Crystal & Space group & Case & Theory & Remark & Result \\
\hline
Tb3WO6(BO3) & P63 & Tb vacancy, in the growth that favours it most & r2SCAN with HSE06 band edges & further charges may be stable & defect formation energy with E_F halfway between the VBM and CBM 3.82 eV \\
(010) SnVO5P surface & P-1 & terminated by a half-occupied layer of O, with V beneath & r2SCAN+U & - & perpendicular relaxation of the outermost oxygen atoms away from the slab's central plane 0.08 Å \\
YSbS3 & P21/m & interstitial S, in the growth that favours it most & r2SCAN+rVV10 with HSE06 band edges & further charges may be stable & defect formation energy with E_F halfway between the VBM and CBM 1.54 eV \\
m-hafnium(IV) oxide & - & Cu_{i}-Zr_{Hf} complex & DFT-HSE06 & - & net spin magnetic moment m_s at defect charge +3 0 μ_B; net spin magnetic moment m_s at defect charge +2 1 μ_B; net spin magnetic moment m_s at defect charge +1 0 μ_B; net spin magnetic moment m_s at defect charge -1 0 μ_B \\
cubic CaTiO3 & Pm-3m & (100) surface, ending in CaO over TiO2, from the bulk band edges & DFT-r2SCAN & - & E_vac − E_VBM 4.64 eV \\
(110) Ni2CuAgF8 surface & Cmmm & terminated by 2 F, with 2 Ni beneath & DFT-r2SCAN & - & work function Φ 7.39 eV \\
(001) CoNiCaF6 surface & P4_2nm & terminated by 2 F, with Co beneath, from the bulk band edges & DFT-HSE06 & - & electron affinity χ 1.62 eV \\
zinc blende cadmium(II) telluride & - & W_{Cd} & DFT-HSE06 & - & free-to-bound emission linewidth at 300 K (electron capture in charge state +2) 0.30 eV \\